Computed values

Na$_3$Li$_2$TcO$_6$ (C2/m); DFT-r2SCAN; average volume per atom 10.3 Å3/atom
LaNb$_2$N$_4$ (Cmcm); DFT-r2SCAN; ε″ (interband, 3 eV) 9.1; ε″ (interband, 5 eV) 9.1
EuBi3O4Cl4 (Pmm2), 151Eu Mössbauer spectrum; r²SCAN+rVV10; Eu Mössbauer isomer shift with respect to EuF$_3$ 0.5 mm/s
C9H17CoN6 (P-1); r²SCAN+rVV10; m$_h$* (∥ a) 2.3 m₀